First-principles data

Compound	Symmetry	System	Theory	Remark	Result
exit-channel complex of the gas-phase HfI4 + In(CH3)3 → Hf(CH3)I3 + In(CH3)2I ligand exchange	-	singlet spin state	ωB97X-D3(BJ)	-	interatomic distance R(Hf-I) for the bond cleaved during the reaction 2.87 Å; MBO(Hf–I) for the bond broken during the reaction 0.68; interatomic distance R(In-C) for the bond cleaved during the reaction 4.53 Å; MBO(In–C) for the bond broken during the reaction 0.00; Hf-C bond distance (bond that forms during the reaction) 2.16 Å; Mayer bond order of the Hf–C bond formed in the reaction 1.21
C adatom on Al(100)	-	-	GGA-PBEsol	the same calculation in r2SCAN+rVV10 missed its lab check on barriers	lowest hopping diffusion barrier 0.758 eV
cubic lanthana	-	S replacing O (S_{O})	r²SCAN	-	no. of unpaired e⁻ (charge +6) 0.0; no. of unpaired e⁻ (charge +2) 0.0; no. of unpaired e⁻ (charge 0) 0.0; no. of unpaired e⁻ (charge -1) 1; S site-projected magnetic moment inside the PAW augmentation sphere, defect charge -1 0.00 μ_B
germanium (Ge)	Fd-3m, cubic	interstitial Co at the (111) extrinsic stacking fault, in the q = +1 charge state	r²SCAN	-	net Bader charge on Co at the most stable site in or next to the fault 0.37 e; nearest-neighbor distance of Co at the lowest-energy site in or adjacent to the fault 2.519 Å; net atomic charge of Co from Bader analysis, far from the fault 0.37 e; distance between Co and its closest neighboring atom, far from the fault 2.521 Å
titanium dioxide (TiO2)	I41/amd, tetragonal	anatase, (011)[100] shear, remaining stresses relaxed to zero	RPBE	past the peak, where the crystal may have given way	true shear stress at a shear strain of 17.5% 8.03 GPa
titanium-doped Hf0.75Zr0.25O2, orthorhombic, space group Pbcn (No. 60), 6.25% cation-site doping	-	zero pressure, one Hf23Zr7Ti2O64 SQS	r²SCAN+rVV10	-	average effective coordination number of O 2.9; mean bond length at O sites 2.074 Å
(2×2)-O/Ru(0001), 0.25 ML in hcp hollow sites	-	band of the antisymmetric C-H stretch of CH3 bonded to N (the 2nd highest in wavenumber of 3 such; 2 modes per cell) at the reacting site after the step Hf(NMe2)4 → Hf(NMe2)3* + NMe2*, computational cell 1.0 nm² in area	rev-vdW-DF2	not checked against measurements; the product may have lower forms	infrared intensity per cell for polarization perpendicular to the surface 7.9 km/mol
polar Pca2₁ phase of Hf0.5Zr0.5O2 doped with N on 3.12% of anion sites and compensated by vacancies on 1.56% of O sites	-	(111) thin film under 0% epitaxial strain, equal biaxial, one Hf16Zr16O61N2 SQS supercell, single-domain, Cartesian 1 along the longest lattice vector of the polar cell, 3 along +P with fluorite as the zero of polarization	r²SCAN+rVV10	not checked against measurements	second-order elastic constant C44 87 GPa; second-order elastic constant C55 88 GPa; second-order elastic constant C66 122 GPa
non-crystalline In–Ga–Zn oxide with [In]:[Ga]:[Zn] = 1:2:1	-	O atom (bonded to 2 In, 1 Ga and 1 Zn; 3.12 Å from the defect) at an O vacancy (charge 0; the missing O was bonded to 2 Ga and 1 Zn; nearest metals Zn at 1.6 Å, Ga at 1.7 Å, Ga at 2.3 Å, Ga at 2.8 Å and Zn at 3.7 Å)	r²SCAN	not checked against measurements; a learned potential made the glass; with the core hole its sign may differ	O 1s binding energy shift in the initial-state approximation, relative to the O mean in the pristine film -0.17 eV; initial-state O 1s core-level shift (CLS) from the same atom's binding energy in the pristine structure -0.03 eV
aqueous reaction H3PO4 + H4O7Si4 (SMILES O[Si]12O[SiH]3O[SiH](O[SiH](O3)O1)O2) → H7O11PSi4 (SMILES O=P(O)(O)O[Si]1(O)O[SiH]2O[SiH](O)O[SiH](O2)O1)	-	1 M undissociated species in pure water, implicit solvent only	r²SCAN-D4/SMD//B3LYP-D4	checked against only a few measurements	reaction Gibbs energy ΔrG at 25 °C -57.9 kJ/mol
monoclinic zirconium dioxide	P21/c, monoclinic	Ba replacing Zr (Ba_{Zr}), spin magnetic moments of 0 and 1 μB in charge states 0 and -1, respectively	DD-r²SCAN	one charge is never the lowest (negative U); such values missed their lab check	effective phonon frequency ħΩ for charge state 0 in the 0/-1 configuration coordinate diagram 55 meV; ΔE_rel at q = -1, initial geometry q = 0 3.90 eV; Huang–Rhys factor for lattice relaxation after the charge-state change 0 → -1, evaluated in charge state -1 100; effective phonon frequency ħΩ for charge state -1 in the 0/-1 configuration coordinate diagram 36 meV
hexagonal boron nitride	-	Al replacing B (Al_{B}), at the measured lattice, charge -1, spin 1/2, about Cs symmetry, nucleus: N with 2 B at 1.41 Å and 1 Al at 1.78 Å, 3.63 Å from the atom with the most spin, mean of 2 alike	r²SCAN on HSE06 geometries	this charge is never the stable one	CQ(¹⁴N) -2.04 MHz; spin density integrated over the atom's Voronoi cell 0.008 electrons
diffusion of the pair of substitutional Cl and a vacancy on Si sites along the (114)[1-10] symmetric tilt grain boundary in C11b MoSi2	-	-	RPBE	not checked against measurements	segregation energy relative to the same defect in bulk MoSi2 (negative = favourable) -3.02 eV
dissociation of adsorbed Ta(CH3O)5(NH) to adsorbed Ta(CH3O)4(NH) and CH3O on N-terminated ε-TaN(10-11)	-	-	optB88-vdW//rev-vdW-DF2	this method puts whole depositions too far uphill	ΔE_rxn (species adsorbed separately) -1.31 eV
SnS-type Janus monolayer Ge2STe having Ge–S atoms on the top face and Ge–Te atoms on the bottom face	-	paraelectric phase, on the ferroelectric lattice	LDA	not checked against measurements; the gap closes away from the polar form, so it's sensitive to the k-mesh	energy relative to the polar phase 145.75 meV per 4-atom cell
β-Ga2O3 (C2/m) with Mn on 4.17% of the Ga sites (1.6×10²¹ cm⁻³)	-	periodic array of neutral dopants, site beside 6 O, at the undoped r2SCAN lattice, site symmetry m, no spin-orbit coupling	TASK on r²SCAN geometries	not checked against measurements; another form is close in energy, and other methods may prefer it	calculated average energy of the lowest majority-spin dopant band in the gap above the VB edge 0.05 eV; calculated E_min(IB, majority spin) − E_VBM for the lowest in-gap impurity band 0.00 eV; calculated upper edge of the lowest impurity band for majority spin in the forbidden gap relative to the valence-band top 0.080 eV; occupancy of the lowest majority-spin impurity band in the band gap 100 %; Mn contribution to the lowest impurity band within the band gap, majority-spin channel 25 %; Mn-neighbor weight of the lowest impurity band in the majority-spin gap 34 %